Computed values

The (010) surface of MoPd5 (Cmmm) (5.8 Å film) was studied in r2SCAN meta-GGA, where its work function equals 4.38 eV. Ta substituting for Ti (next to 1 Ti, 12 V and 3 Zr) in ZrTi3V8 (P3m1) (1 in 9) was studied in r2SCAN meta-GGA, where its unit-cell parameter a equals 5.066 Å, its unit cell dimension c equals 8.187 Å, its doped-site bond distance d_avg, averaged over the 16 nearest neighbours equals 2.987 Å and its volume change per atom equals 0.177 %. Within r2SCAN+rVV10, the (100) facet of F5 Ni1 Y1 (C2/c) (8.1 Å thick film) (remark: not the ground state) is found to have an electron affinity (EA) of 4.93 eV. Within r2SCAN meta-GGA, a neutral Ga-on-Al antisite (site 1 of 2) in InGa2Al3P6 (P-4m2) (24-atom cell) is found to have an average outward displacement of the defect's nearest neighbors of -0.001 Å and a largest host-atom relaxation distance of 0.003 Å. A two-dimensional structure of Hf2 S4 Se2 Sn1 (Cm) (1 ML) was studied in rev-vdW-DF2, where its CBM effective mass equals 0.51 m0. Within DFT (PBEsol), the (001) facet of Al1 Fe6 Si5 (Immm) (11.7 Å thick film) is found to have a work function of 5.03 eV. Within PBEsol+D3(BJ), Cd3 S2 Se3 Zn2 (R3m) (remark: doubtful: it includes the strain energy of another functional's geometry) is found to have a ΔHf of -0.54 eV per atom. Within HSE06 hybrid DFT, Pt substituting for Ru in RuNi3Al4 (Cmmm) (1 in 4) is found to have a substitution energy E_sub of -0.32 eV. Within r2SCAN meta-GGA, a neutral native Rh interstitial (Rhᵢ) in Ge1 La2 Rh1 (Amm2) (24 atoms per supercell, pure elements as reference) is found to have an E_form of 0.24 eV. Within r2SCAN meta-GGA, a Se-on-O substitution (Se_O) (6-fold site) in hexagonal La₂O₃ (1-in-18 replacement) is found to have a substitution energy E_sub of 2.75 eV. Ir2CuPd (F222) was studied in PET-OMat-S (machine-learned potential), where its bulk modulus B0 equals 245 GPa. Within HSE06 hybrid DFT, a Ti-on-In substitution (Ti_In) in chalcopyrite CuInTe₂ (1-in-10 replacement) is found to have a unit-cell parameter a of 6.232 Å, a unit cell dimension c of 12.54 Å, a doped-site bond distance d_avg, averaged over the 4 nearest neighbours of 2.715 Å and a volume change per atom of -0.472 %. Within BEEF-vdW, Fe7 Mn1 (I4/mmm) is found to have a magnetic moment per atom of 1.99 μB per atom. Within DFT (PBEsol), Al6 Au1 La1 (P4/mmm) is found to have a calculated bandgap energy of 0.00 eV. La1 P1 Te1 (Pnma) was studied in DFT (PBEsol) (remark: without LO-TO splitting), where its top zone-centre optical mode equals 283 cm-1. Within WC, Mo1 N6 Ta2 W3 (P3m1) is found to have a DOS within ~0.4 eV of EF of 0.624 states/eV per atom. Within HSE06 hybrid DFT, Be1 O2 (Pa3̄) is found to have a unit-cell parameter a of 4.263 Å, a density of 3.515 g/cm3, an average nearest-neighbor distance ⟨dNN⟩ of 1.562 Å and a mean nearest-neighbour distance of O of 1.436 Å. Within SOGGA, the (101̄0) facet of Cs2 I6 Th1 (P3̄m1) (7.2 Å thick film) is found to have a calculated lowest direct bandgap of 3.252 eV. Within r2SCAN meta-GGA, the (112̄0) facet of Al2 C1 N1 Ta4 (P3̄m1) (6.0 Å thick film) is found to have a surface energy of 2.67 J/m². Bi1 Ca1 O3 (P2₁/c) was studied in TM (remark: doubtful: it includes the strain energy of another functional's geometry), where its ΔHf equals -1.96 eV per atom. Within PBEsol+DMFT, a Li-on-Si substitution (Li_Si) in Fe2 Mn1 Si1 (Fm3̄m) (1-in-8 replacement) is found to have a largest long-lived d-shell local moment in the paramagnetic state of 2.564 μB and a largest unscreened (instantaneous) d-shell local moment of 2.942 μB. Al2 Ni1 O4 (I4₁/amd) was studied in r2SCAN meta-GGA, where its DOS within ~0.4 eV of EF equals 0.431 states/eV per atom, its DOS spin polarization near EF equals -100 % and its largest atomic spin magnetic moment equals 1.643 μB. Within PET-OMat-S (machine-learned potential), a neutral Al vacancy (next to 6 Al, 6 Co and 2 Cu) in Co5CuAl6 (Cmmm) (36-atom cell, from the pure elements) is found to have an E_form of 2.42 eV. Within HSE06 hybrid DFT, a neutral Hf-on-Zr antisite (Hf_Zr) (site 1 of 2) in Hf3 N5 Zr2 (Cm) (30 atoms per supercell, pure elements as reference) (remark: doubtful: it includes the strain energy of another functional's geometry) is found to have an E_form of -0.01 eV.